Calculated properties

a 4-layer stack of GaS in AbbA BccB AbbA BaaB stacking, sites lettered from the bottom, anions in capitals by rev-vdW-DF2 (remark: not checked against measurements) -> van der Waals gap between the facing atomic planes of layers 1 and 2 from the bottom 3.129 Å, van der Waals gap between the facing atomic planes of layers 2 and 3 from the bottom 3.123 Å, van der Waals gap between the facing atomic planes of layers 3 and 4 from the bottom 3.161 Å
amorphous In-Ga oxide (In:Ga = 3:1), O atom (bonded to 1 In and 3 Ga; to 1 In and 2 Ga without the defect; 2.56 Å from the defect) at an O vacancy holding one H (charge -1; as H on metal; the missing O was bonded to 3 In and 1 Ga; nearest metals Ga at 1.7 Å, In at 1.9 Å, In at 2.4 Å, In at 2.5 Å and In at 3.6 Å) by r²SCAN (remark: such values missed their lab check; a learned potential made the glass; it may ionize in a larger cell; metals trap two of the electrons, and in HSE06 such forms are almost never as stable as charge +1) -> oxygen-17 quadrupolar coupling C_Q -4.49 MHz, EFG tensor asymmetry 0.56
CH<sub>2</sub>CH<sub>2</sub>OH on Ru(0001) precovered with C5HF6O2 (hfac) at 1.3 per nm², 1.59 nm² cell, hfac: hexafluoroacetylacetonate by r2SCAN+rVV10//rev-vdW-DF2 (remark: the same calculation in rev-vdW-DF2 missed its lab check on clean surfaces) -> formation energy (gas-phase references: CH<sub>4</sub>, H<sub>2</sub>O, H<sub>2</sub>) 0.82 eV
lone Bi adatom at a step of Ta(110) whose edge runs along a close-packed row by RPBE (remark: the same calculation in r2SCAN+rVV10 missed its lab check on barriers) -> terrace hopping barrier, upper terrace 0.284 eV, diffusion barrier for hopping along the lower step edge 0.458 eV, step-down diffusion barrier via the hopping mechanism, relative to the upper-edge site 0.748 eV, excess energy of the hop-down transition state over the terrace-hop transition state 0.516 eV, interlayer diffusion barrier by the exchange (push-out) mechanism, from the upper step edge 0.924 eV, E<sub>ES</sub> (exchange), descent saddle relative to terrace saddle 0.692 eV
the reaction Si3H8* → SiH3SiH2SiH2* + H* on Si-terminated CoSi2(111) precovered with 4.0 (Cp) per nm², 1.49 nm² cell by RPBE//rev-vdW-DF2 (remark: the layer has a lower arrangement that the search missed; the clean surface's cell may differ in width; the clean surface's value is doubtful) -> coverage-induced shift of the transition-state energy from its clean-surface value, both relative to the gas phase 1.64 eV
reactant-complex minimum on the gas-phase potential energy surface for the oxidative addition IrCl3 + N2H4 → Ir(NH2)2Cl3, spin triplet by PBE0-D3(BJ)//ωB97X-D3(BJ) (remark: not checked against measurements; strong spin-orbit coupling is left out) -> relative enthalpy at 298 K (vs. separated reactants) -182.3 kJ mol⁻¹
gaseous SO(OH)2, name: sulfurous acid by binary-encounter-Bethe (BEB) theory on G0W0 levels//ωB97X-D3(BJ) (remark: not checked against measurements) -> total electron-impact ionization cross section at 12 eV 0.0570 Å², total electron-impact ionization cross section at 15 eV 0.584 Å², total electron-impact ionization cross section at 20 eV 2.02 Å², total electron-impact ionization cross section at 30 eV 4.58 Å², total electron-impact ionization cross section at 50 eV 7.15 Å², total electron-impact ionization cross section at 70 eV 8.03 Å²
substrate-free ZrO<sub>2</sub> film 6 cation layers thick, cut parallel to the (111) plane of the monoclinic P21/c crystal, bare, doped with 2 N for O and 1 O vacancy per 49 Å² cell, dopants in the middle layers by r2SCAN+rVV10 (remark: not checked against measurements) -> nitrogen doping energy ΔE for film + NH<sub>3</sub> → doped film + H<sub>2</sub>O 3.259 eV per N, absolute value of the change in the vacuum potential jump on dopant incorporation 0.01 eV
uncoated GaN(10-10) substrate, ordered monolayer of the phosphonic acid C6H2F5O3P (R-PO(OH)2 → RPO3H* + H*, R = pentafluorophenyl, H* on a surface anion), Γ = 2.43 molecules nm⁻², 2/cell by rev-vdW-DF2 (remark: this kind of calculation missed its lab check; such changes were mostly too negative; protons moved, so the layer isn't quite the equation's product) -> WF shift vs. uncoated substrate (flat-band vacuum-level step) 1.76 eV
amorphous Ga-Zn oxide (Ga:Zn = 2:1), O atom (bonded to 2 Ga and 2 Zn at 1.88 to 2.24 Å), defect-free, quenched sample 6 by r²SCAN (remark: such values missed their lab check; a learned potential made the glass) -> oxygen-17 quadrupolar coupling C_Q -2.82 MHz, EFG tensor asymmetry 0.39
indium zinc oxide (amorphous, 1 In per 5 Zn), O atom (of a hydroxyl; neighbours Zn at 2.06 Å (which has 4 O), Zn at 2.14 Å (5 O), Zn at 2.15 Å (4 O); H at 0.976 Å; 0.98 Å from the defect) at interstitial H (charge -1; as a hydroxyl; nearest metals Zn at 2.4 Å, Zn at 2.5 Å, Zn at 2.7 Å, Zn at 2.8 Å and In at 2.8 Å) by HSE06 ΔSCF on r2SCAN geometries (remark: a learned potential made the glass; it may ionize in a larger cell; metals trap two of the electrons, and in HSE06 such forms are almost never as stable as charge +1; includes a lasting rearrangement of the glass; without the cell's charged background, about 0.2 eV higher per unit of positive charge) -> core-electron binding energy shift ΔCEBE of O 1s from the O mean in the defect-free film 1.41 eV
lone Ti adatom at a step of Au(100) whose edge runs along a close-packed row by RPBE (remark: the same calculation in r2SCAN+rVV10 missed its lab check on barriers; a lower site may have been missed; the adatom is metastable, as it's lower once it enters or rearranges the surface) -> diffusion barrier for hopping along the lower step edge 0.283 eV
AuAl<sub>2</sub> [Fm-3m], Ag diffusion via vacancies, substitutional on the Al site, paired with an Al vacancy, chemical potentials limited by the elemental phases or spontaneous vacancy formation, competing compounds neglected by PBEsol on r2SCAN geometries (remark: the same calculation in r2SCAN missed its lab check; diffusion in real samples may be far faster) -> diffusion activation energy at the equilibrium vacancy concentration under Au-rich conditions 2.10 eV, diffusion activation energy at the equilibrium vacancy concentration under Al-rich conditions 2.78 eV
rhombohedral LaAlO<sub>3</sub>, Hf-Ca pair (Hf<sub>Al</sub>–Ca<sub>La</sub>), charge 0, atom: O with 1 Al at 1.84 Å, 1 Hf at 2.00 Å, 1 Ca at 2.49 Å and 3 La at 2.75 to 3.07 Å, 2.0 Å from the defect by PBEsol ΔSCF on r2SCAN geometries (remark: such values missed their lab check) -> O 1s core-level shift (CLS) referenced to the ideal bulk crystal 0.17 eV
amorphous CaMgSi2O6, reaction Ca-O + H2 → Ca-H + H-O of one molecule with one Ca-O bond, mean over 3 typical bonds by rev-vdW-DF2 on r2SCAN+rVV10 geometries (remark: the same calculation in r2SCAN+rVV10 missed its lab check on reaction energies; a learned potential made the glass; the search is unsure in glasses with a metal; many such bonds gave no path; at some sites the attacked bond doesn't fully break; at some sites it includes a lasting rearrangement of the glass) -> ΔE<sub>rxn</sub> (vs. free molecule + empty glass, negative = favourable) 2.20 eV
HCl-mediated Sn–O bond scission in aqueous Sn(CH<sub>3</sub>)<sub>2</sub>(OH)-OSn(OH)<sub>2</sub>CH<sub>3</sub> (a molecular model of a tin-oxo photoresist), pathway with the new ligand coordinating to the metal first, 3 additional explicit waters, preformed etchant complex at 1 mol/L by PBE0-D3(BJ)/SMD//B3LYP-D4 (remark: this method missed its lab check; the change with temperature is unreliable; the vibrations don't confirm a saddle; a lower path may exist; the metal has fewer neighbors than in many solids, so may react far more easily than its film; the metal may hold too few waters; ωB97M-V's barriers on metals are below measured ones; forms with a further bridge, which can be much lower, were left out) -> log10(k<sub>Eyring</sub>/s⁻¹) per bond at 80 °C with 1 mol/L pre-associated etchant 9.8
near-interfacial V_O in an amorphous HfO<sub>2</sub>/In<sub>2</sub>O<sub>3</sub> bilayer, both layers amorphous, d = 3.2 Å from interface 1 into a-HfO<sub>2</sub>, local coordination 3 × Hf, E<sub>F</sub> = E<sub>V</sub> (a-In<sub>2</sub>O<sub>3</sub>), μ ref. O<sub>2</sub> molecule by HISS (remark: one site in one model; the defect moves or rebonds away from this site; a nearby site is lower; a lower state of another sort isn't counted; a lower structure may be missing; not checked against measurements) -> formation energy, charge state +2 -3.31 eV
breaking of the Ge-O bond in a cluster model of SiGe oxide, Ge(OH)<sub>3</sub>-OSiH<sub>3</sub>, on reaction with HF in the aqueous phase, 2 additional explicit water molecules, 1 M etchant, associative mechanism by r2SCAN-D4/SMD//B3LYP-D4 (remark: this method missed its lab check; the change with temperature is unreliable) -> log10 of the reaction rate per bond in 1/s from the Eyring equation at 80 °C with 1 M etchant 7.6
indium gallium oxide (amorphous, 1 In per 2 Ga), O atom (neighbours Ga at 1.91 Å (which has 4 O), Ga at 1.93 Å (5 O), In at 2.05 Å (5 O); 1.44 Å from the defect) at an O vacancy (charge +2; the missing O was bonded to 1 In and 2 Ga; nearest metals Ga at 1.7 Å, Ga at 2.0 Å, In at 2.5 Å, Ga at 3.0 Å and Ga at 3.0 Å) by r²SCAN (remark: not checked against measurements; a learned potential made the glass; without the cell's charged background, about 0.2 eV higher per unit of positive charge; with the core hole its sign may differ) -> initial-state oxygen 1s core-electron binding energy minus its mean value in the film without defects 0.55 eV, O 1s binding energy shift without final-state effects, relative to the same atom in the absence of the defect 0.97 eV
a regular Si-O bond near the interface of SiO2 on Si0.75Ge0.25(001) strained to Si, 0.8 Å into the amorphous SiO2 from interface 1, total charge 0, reaction: Si-O + H2O → Si-OH + H-O by r2SCAN + harmonic transition-state theory (remark: one path at one site in one model; the bonds that change differ from those named; only H's modes are counted, with one too many at the saddle; no tunnelling; not checked against measurements) -> forward H/D kinetic isotope effect at 125 °C 2.0, forward H/D kinetic isotope effect at 400 °C 1.5, KIE (k<sub>H</sub>/k<sub>D</sub>) of the reverse reaction at 125 °C 1.8, KIE (k<sub>H</sub>/k<sub>D</sub>) of the reverse reaction at 400 °C 1.4
indium gallium oxide (amorphous, 1 In per 5 Ga), O atom (bonded to 3 Ga; 2.55 Å from the defect) at an O vacancy holding one H (charge +1; as H on metal; the missing O was bonded to 1 In and 2 Ga; nearest metals Ga at 1.7 Å, In at 2.2 Å, Ga at 2.8 Å, Ga at 3.0 Å and Ga at 3.3 Å) by LAK on r2SCAN geometries (remark: such values missed their lab check; a learned potential made the glass; includes a lasting rearrangement of the glass) -> oxygen-17 quadrupolar coupling C_Q 4.49 MHz
CH<sub>2</sub>CN(a) → CH<sub>2</sub>(a) + CN(a), NiSi(111), Ni/Si termination by optB88-vdW//rev-vdW-DF2 (remark: not checked against measurements) -> ΔE<sub>rxn</sub> (species adsorbed separately) 0.36 eV
H<sub>2</sub>* on Si-terminated tetragonal WSi<sub>2</sub>(112) with O* preadsorbed at 12.1 nm⁻², 1.24 nm² of surface per periodic cell by rev-vdW-DF2 (remark: this method missed its lab check on clean surfaces; the surface itself rearranges; may include a further rebuilding of the surface) -> ΔE<sub>ads</sub> (negative for stable adsorption) -0.10 eV, ΔΔE_ads vs. clean surface (positive = weaker binding) -0.03 eV
bixbyite In<sub>2</sub>O<sub>3</sub> [Ia-3], Mg-Ga pair (Mg<sub>In</sub>–Ga<sub>In</sub>), charge 0, spin 1/2, on the In site with 6 O at a mean 2.18 Å and the In site with 6 O at a mean 2.19 Å, about C1 symmetry, nucleus: O with 1 Mg at 2.09 Å and 3 In at 2.18 to 2.29 Å, 2.58 Å from the atom with the most spin by HSE06 (remark: a lower, rearranged state exists) -> isotropic ¹⁷O HFCC -26.5 MHz, anisotropic ¹⁷O hyperfine coupling constant b (A∥ = a + 2b) -23.9 MHz, eQV_zz/h at the ¹⁷O nucleus 1.66 MHz, asymmetry parameter of the electric-field-gradient (EFG) tensor 0.74, spin density integrated over the atom's Voronoi cell 0.142 electrons, N<sub>s</sub>↑ − N<sub>s</sub>↓ in the atom's PAW sphere 0.004 electrons
BN [F-43m], Ba dopant on a B site (Ba<sub>B</sub>), Δμ<sub>i</sub> = 0 for all elements, relative to the elemental phases by r2SCAN with HSE06 band edges (remark: not converged with the cell's size; not checked against measurements) -> formation energy for E<sub>F</sub> in the middle of the band gap 19.46 eV, most stable charge state with the Fermi level at midgap -1 e
amorphous Al2O3 with 7.2 F per nm², F atom (bonded to C, and to Al of the surface) of intact adsorbed hexafluorobutadiene, coverage 0.90 per nm² by HSE06 ΔSCF on r2SCAN+rVV10 geometries (remark: its lab check passed, but had no case like this; one small patch, and a learned potential made the glass; the surface is metastable, as it has a lower form) -> F 1s core ionization energy (relative to the vacuum level of the surface with no adsorbate, calibrated using one experimental peak) 694.79 eV
Zn(C<sub>2</sub>H<sub>5</sub>)<sub>2</sub>* decomposition into Zn(C<sub>2</sub>H<sub>5</sub>)* and C<sub>2</sub>H<sub>5</sub>* on the Mo(110) surface carrying 2.3 acac groups per nm², 1.75 nm² cell, acac: acetylacetonate by harmonic transition-state theory on RPBE//rev-vdW-DF2 (remark: the layer has a lower arrangement that the search missed; may be too fast, as any rise to the separated fragments isn't counted) -> log10 of the probability of reaction per impinging gas molecule at 300 °C, provided the layer does not block it -12.4
the reactant complex of the gas-phase protolysis Sc(OH)Br2 + H2O → Sc(OH)2Br + HBr, singlet by ωB97X-D3(BJ) -> entropy with respect to the infinitely separated reactants (298 K, 1 bar) -132.5 J/(mol K), Hirshfeld fragment charge (first reactant) -0.25 e
tetragonal SrTiO<sub>3</sub>, Co dopant on a Ti site (Co<sub>Ti</sub>), spin-2 center in the -1 charge state, symmetry close to C1 by DD-PBE0 on HSE06 geometries (remark: the ground state is unsure; some of the distortion may be the host's own) -> spin population summed over all Co atoms 3.12 electrons, spin population summed over all O atoms 0.80 electrons, spin population summed over all Sr atoms -0.01 electrons, spin population summed over all Ti atoms 0.09 electrons
Si(111), with one OH on each top Si atom, surface Si atom (bonded to O and 2 Si, and to O of the adsorbate; 1.4 Å below the adsorbate-free surface's top heavy atom) beside reacted MoO2Cl2 (split into Cl2MoO (on O) and O (on Si)), coverage 0.87 per nm² by PBEsol ΔSCF on r2SCAN+rVV10 geometries (remark: its lab check passed, but had no case like this; an idealized termination; other products may be lower) -> Si 2p3/2 core ionization energy (relative to the vacuum level of the surface with no adsorbate, calibrated using one experimental peak) 105.06 eV, Si 2p3/2 binding energy shift relative to the substrate peak 1.31 eV
LiF (100), ligand transfer F* + SiBr(CH3)3 → Br* + SiF(CH3)3, which hands Br to a top Li atom (originally bonded to 5 F), simulation cell with a 1.18 nm² cross-section parallel to the surface by RPBE//r2SCAN+rVV10 (remark: r2SCAN+rVV10 missed its lab check on barriers; the product has a lower form) -> E<sub>a</sub>,overall (largest rise from any state to a later one, incl. desorption) 1.86 eV
c-BAs, P dopant on a B site (P<sub>B</sub>), uncharged by r2SCAN + T-matrix (remark: not checked against measurements; rough, as its electronic state depends on the k-points) -> lowest resonance frequency of phonon scattering from scattering phase shifts, sharp and broad resonances alike 2.2 THz